Computed values

With PET-OMat-S (machine-learned potential), we obtain for the (11-20) surface of Pt2PdNi4 [R3m] (5.3 Å film) a γ_surf of 2.03 J/m2.

Calculations on the (110) CaSn2S3 surface [I4/mmm] (5.7 Å film) with r²SCAN (remark: doubtful: the reference from which the result counts may be unsound) yield a γ_surf of 0.14 J/m2.

With HSE, we obtain for the (10-10) surface of Sr2RuGa3 [P63/mmc] (14.9 Å film) (remark: doubtful: it includes the strain energy of another functional's geometry) a γ_surf of 0.68 J/m2.

With r²SCAN+D4, we obtain for the (100) InAl5As6 surface [C2] (6.1 Å film) a γ_surf of 0.98 J/m2.

Calculations on the (010) surface of MgZnO2 [Pmc21] (16.8 Å film) with rigid-ion Morse (force field) yield a γ_surf of 1.22 J/m2.

With HSE, we obtain for the (100) SrRuPF surface [P4/nmm] (4.0 Å film) (remark: doubtful: it includes the strain energy of another functional's geometry) a γ_surf of 1.20 J/m2.

With SevenNet-l3i5 (machine-learned potential), we obtain for the (100) Zr2PdGe2 surface [P4/mbm] (9.9 Å film) a γ_surf of 1.50 J/m2.

Calculations on the (110) HfPtCuIn surface [F-43m] (4.6 Å film) with DFT-LDA (remark: doubtful: it includes the strain energy of another functional's geometry) yield a γ_surf of 1.89 J/m2.

Calculations on the (110) Fe2CoPtNi2 surface [P4mm] (3.6 Å film) with GGA-PBEsol yield a γ_surf of 2.52 J/m2.

With WC, we obtain for the (110) TaNbMoMn surface [P4mm] (13.2 Å film) (remark: doubtful: it includes the strain energy of another functional's geometry) a γ_surf of 2.84 J/m2.

Calculations on the (11-20) surface of V4SnC2Se [P-6m2] (6.2 Å film) with SevenNet-l3i5 (machine-learned potential) yield a γ_surf of 1.75 J/m2.

With GGA-PBEsol, we obtain for the (110) surface of LiTlSe2 [I-42d] (8.4 Å film) a γ_surf of 0.35 J/m2.

Calculations on the (10-10) PdRhSe3 surface [R-3] (5.5 Å film) with optB88-vdW (remark: doubtful: it includes the strain energy of another functional's geometry) yield a γ_surf of 0.87 J/m2.

Calculations on the (110) Ta5Mo4 surface [I4/mmm] (13.6 Å film) with PET-MAD-S 1.6 (machine-learned potential) yield a γ_surf of 2.72 J/m2.

With PET-OMat-S (machine-learned potential), we obtain for the (100) NbNiAl2 surface [I-4m2] (5.7 Å film) a γ_surf of 1.80 J/m2.

Calculations on the (010) Zn5SSe2Te2 surface [Cm] (6.1 Å film) with r²SCAN yield a γ_surf of 0.38 J/m2.

Calculations on the (001) ZrTiSi surface [I4/mmm] (14.7 Å film) with r²SCAN+SOC yield a γ_surf of 1.83 J/m2.

With HSE, we obtain for the (001) V4AlSe8 surface [F-43m] (10.1 Å film) (remark: doubtful: it includes the strain energy of another functional's geometry) a γ_surf of -0.10 J/m2.

With r²SCAN+SOC, we obtain for the (110) Rh4Pt5Zn surface [P4/mmm] (7.7 Å film) (remark: doubtful: it includes the strain energy of another functional's geometry) a γ_surf of 2.23 J/m2.

With PET-OMat-S (machine-learned potential), we obtain for the (010) Sc2Fe2CSn2 surface [C2/m] (8.4 Å film) a γ_surf of 1.39 J/m2.

Calculations on the (11-20) surface of CaHgO2 [P63/mmc] (3.6 Å film) with r²SCAN+D3(BJ)-ATM yield a γ_surf of 0.68 J/m2.

Calculations on the (100) surface of Mn5Al [Cmmm] (7.8 Å film) with GGA-PBEsol (remark: doubtful) yield a γ_surf of 2.90 J/m2.

With r²SCAN, we obtain for the (001) MnAu2Sn6 surface [Immm] (7.1 Å film) (remark: doubtful: it includes the strain energy of another functional's geometry) a γ_surf of 0.48 J/m2.

With HSE, we obtain for the (100) beta-molybdenum monoboride surface (4.7 Å film) (remark: doubtful: it includes the strain energy of another functional's geometry) a γ_surf of 4.12 J/m2.